DFT results

| crystal | symmetry | measured | theory | net spin moment [μB/atom] |
|---|---|---|---|---|
| La1 O6 Ra2 Ru1 | #225 | - | DFT-r2SCAN | 0.0 |
| Co1 Cr1 V6 | #65 | - | DFT-r2SCAN | 0.0 |
| Ir1 Mn1 Zn2 | #225 | - | DFT-r2SCAN | 0.0 |
| S8 Ti4 V1 | #166 | - | DFT-r2SCAN | 0.1 |
| C1 Fe1 Li2 O7 P1 | #2 | - | r2SCAN+U | 0.0 |
| Br1 Co1 S1 | #59 | - | r2SCAN+rVV10 | 0.0 |
| LaY4Ag | P4/mmm | - | DFT-r2SCAN | 0.0 |
| Nb3Fe8Ni | R3m | - | DFT-r2SCAN | 1.4 |
| Co1 Pd1 | #166 | Co1 Pd1 (Fm-3m): saturation moment per atom = 1.16 μB (extrapolated to 0 K and infinite field, magnetic induction) | DFT-r2SCAN | 1.1 |
| Al5 Cr1 Sc1 | #123 | - | DFT-r2SCAN | 0.0 |
| Co1 Rh2 Zn1 | #123 | - | DFT-r2SCAN | 1.0 |
| Ce2 Ge1 N5 Zr1 | #36 | - | DFT-r2SCAN | 0.0 |
| Co1 Ru3 | #59 | - | DFT-r2SCAN | 0.0 |
| Al1 Ga1 Sc6 | #123 | - | DFT-r2SCAN | 0.5 |
| NiGeTeO6 | P-31c | - | r2SCAN+U | 0.0 |
| V4Mo2Cr3 | P-3m1 | - | DFT-r2SCAN | 0.1 |